Simulation summary

PBE run on beta-Ge₃N₄ finished: lowest optical phonon at the zone centre (negative if imaginary) = 105.2 cm⁻¹
PBEsol run on LiScS₂ in R3̄m, biaxial ε∥ = -2%, (0001) plane finished: lowest optical phonon at the zone centre (negative if imaginary) = 202.0 cm⁻¹, mean electronic relative permittivity = 7.387
PBEsol run on ThPt₂Si₂ in I4/mmm, lattice fixed to that of ThNi₂Si₂ finished: lowest optical phonon at the zone centre (negative if imaginary) = 78.13 cm⁻¹
MEAM (force field) run on B2 CuPd in Pm-3m, +2% biaxial strain in the (001) plane, other dimensions held finished: lowest optical phonon at the zone centre (negative if imaginary) = 155.0 cm⁻¹
PBE run on InBAsSb in P3m1 finished: lowest optical phonon at the zone centre (negative if imaginary) = 44.10 cm⁻¹
MACE-MPA-0 (machine-learned potential) run on MgHgZnTe₃ in P3m1, biaxial ε∥ = -1.5%, (0001) plane finished: lowest optical phonon at the zone centre (negative if imaginary) = 24.57 cm⁻¹
LDA run on SnGe in P63mc finished: lowest optical phonon at the zone centre (negative if imaginary) = 35.17 cm⁻¹
AM05 run on cubic RbPbI₃ finished: lowest optical phonon at the zone centre (negative if imaginary) = -30.49 cm⁻¹
LDA run on Ge2ZrTiO6 in Pmm2 finished: lowest optical phonon at the zone centre (negative if imaginary) = -182.8 cm⁻¹
PET-OMat-S (machine-learned potential) run on Co₃PtSi₈ in C2/m finished: lowest optical phonon at the zone centre (negative if imaginary) = 85.90 cm⁻¹
PBE run on HfSiO₄ in Cmmm, +1.5% [001] uniaxial strain, lateral dimensions fixed finished: lowest optical phonon at the zone centre (negative if imaginary) = 157.7 cm⁻¹
PBEsol run on In₂BiSbTe₄ in C2/m finished: lowest optical phonon at the zone centre (negative if imaginary) = 48.45 cm⁻¹
LDA run on 2H-AlP, -3.6% equibiaxial strain in (112̄0), other strain components zero finished: lowest optical phonon at the zone centre (negative if imaginary) = 79.75 cm⁻¹
PBE run on CdZnSSe in P3m1, pressurized to 2 GPa finished: lowest optical phonon at the zone centre (negative if imaginary) = 31.17 cm⁻¹
PBEsol run on fluorite-type CoSi₂ in Fm3̄m, biaxial ε∥ = +1.5%, (001) plane finished: lowest optical phonon at the zone centre (negative if imaginary) = 321.7 cm⁻¹
PBE run on Sr₂NCl in R3̄m, biaxial ε∥ = -3%, (0001) plane finished: lowest optical phonon at the zone centre (negative if imaginary) = 105.5 cm⁻¹
EAM (force field) run on FeNi₂ in I4/mmm, lattice fixed to that of PtNi₂ finished: lowest optical phonon at the zone centre (negative if imaginary) = 164.1 cm⁻¹
PET-OMAD-S (machine-learned potential) run on Mg₆GaSb in P6̄m2 finished: lowest optical phonon at the zone centre (negative if imaginary) = 87.13 cm⁻¹
PET-OMat-S (machine-learned potential) run on SnS, two-dimensional crystal, uniaxial strain εxx = +0.8%, x ∥ shortest lattice vector finished: lowest optical phonon at the zone centre (negative if imaginary) = 51.14 cm⁻¹
MACE-MPA-0 (machine-learned potential) run on LiCaMg₂ in P4/mmm, biaxial ε∥ = +3.6%, (001) plane finished: lowest optical phonon at the zone centre (negative if imaginary) = 133.2 cm⁻¹
PET-MAD-S 1.6 (machine-learned potential) run on KInTe₂ in I4/mcm finished: lowest optical phonon at the zone centre (negative if imaginary) = 49.69 cm⁻¹
MACE-MPA-0 (machine-learned potential) run on InAlPAs in R3m finished: lowest optical phonon at the zone centre (negative if imaginary) = 79.06 cm⁻¹
PBE run on Cs3ClBr2 in P-6m2 finished: lowest optical phonon at the zone centre (negative if imaginary) = 26.74 cm⁻¹
PET-OMAD-S (machine-learned potential) run on ordered GeS₀.₃₇₅Se₀.₆₂₅ in P2/m finished: lowest optical phonon at the zone centre (negative if imaginary) = -107.0 cm⁻¹
PET-OMAD-S (machine-learned potential) run on RuPt₂Ni in P4/mmm, ε_[110] = -1.2%, uniaxial finished: lowest optical phonon at the zone centre (negative if imaginary) = 107.8 cm⁻¹
SevenNet-0 (machine-learned potential) run on Ca4As2S in P3m1 finished: lowest optical phonon at the zone centre (negative if imaginary) = 42.46 cm⁻¹
MACE-MPA-0 (machine-learned potential) run on Pb₂BiTaO₆ in P4/mmm finished: lowest optical phonon at the zone centre (negative if imaginary) = -248.5 cm⁻¹
PET-OMat-S (machine-learned potential) run on Ga₂AlP₃ in P3m1 finished: lowest optical phonon at the zone centre (negative if imaginary) = 73.33 cm⁻¹
PBE+D3(BJ) run on InGaSeTe in P6̄m2, ε_[112̄0] = +1.2%, uniaxial finished: lowest optical phonon at the zone centre (negative if imaginary) = 17.70 cm⁻¹
MACE-MPA-0 (machine-learned potential) run on ordered Mo₀.₅W₀.₅Co₂ in F4̄3m finished: lowest optical phonon at the zone centre (negative if imaginary) = 28.93 cm⁻¹
PET-MAD-S 1.6 (machine-learned potential) run on SnSi3CGe3 in Cm finished: lowest optical phonon at the zone centre (negative if imaginary) = 67.88 cm⁻¹
r2SCAN run on PtNiSi2 in Pmc21, at 15 GPa finished: lowest optical phonon at the zone centre (negative if imaginary) = 91.58 cm⁻¹